DFT results

- AcSnGe [Cmcm]: LDA ΔE_f -0.63 eV atom⁻¹
- La5RhTe4 [Pccm], spin-restricted: r²SCAN+rVV10 ΔE_f -1.59 eV atom⁻¹
- Ba3Sc2Cu6In2O5 [Pmm2]: r2SCAN ΔE_f -1.76 eV atom⁻¹
- Li12SiH16 [I-43m]: r2SCAN ΔE_f -0.30 eV atom⁻¹
- zinc(II) fluoride [I-42d]: HSE06 ΔE_f -2.40 eV atom⁻¹ [measured: ZnF2 (P42/mnm): formation enthalpy -764.4 kJ/mol (298 K, fluorine bomb calorimetry)]
- Co8Ga [I4/mmm]: r2SCAN ΔE_f -0.02 eV atom⁻¹
- Ni37Os2O40 [P1]: r²SCAN+U ΔE_f -1.16 eV atom⁻¹
- Hf2O3S [P4/nmm]: r²SCAN+rVV10 ΔE_f -3.31 eV atom⁻¹
- Sr2HfSiO6 [Fm-3m]: r2SCAN ΔE_f -3.38 eV atom⁻¹
- KGa3Ge [I4mm]: r²SCAN+rVV10 ΔE_f -0.20 eV atom⁻¹
- Ti6Pd16Al7 [Fm-3m]: LDA ΔE_f -0.73 eV atom⁻¹
- Mg2SnSe4 [Fd-3m]: r²SCAN+rVV10 ΔE_f -0.98 eV atom⁻¹
- NiPt3 [P-3m1]: r2SCAN ΔE_f -0.09 eV atom⁻¹
- RbScHf2Se6 [P-31m]: r2SCAN ΔE_f -1.72 eV atom⁻¹
- YBiSe3 [R3m]: r²SCAN+rVV10 ΔE_f -1.28 eV atom⁻¹
- ordered In0.5Ga0.5F2 [P2_1/c]: r2SCAN ΔE_f -2.56 eV atom⁻¹
- ordered OsGe0.5Si0.5 [P2_1]: r2SCAN ΔE_f -0.11 eV atom⁻¹
- Ti21W2O48 [Pmm2]: r²SCAN+U ΔE_f -3.13 eV atom⁻¹
- LaMgNi4 [F-43m]: r2SCAN ΔE_f -0.24 eV atom⁻¹
- Sc4In2N3 [P-3m1]: r2SCAN ΔE_f -1.55 eV atom⁻¹
- iron(II) diphosphate [P-1]: r²SCAN+U ΔE_f -2.23 eV atom⁻¹
- BeAl15Hf7AsO40 [P1]: r²SCAN0 ΔE_f -3.32 eV atom⁻¹
- CdGeN2 [I-42d]: r2SCAN ΔE_f -0.08 eV atom⁻¹
- In2SiF6 [Fm-3m]: r2SCAN ΔE_f -2.73 eV atom⁻¹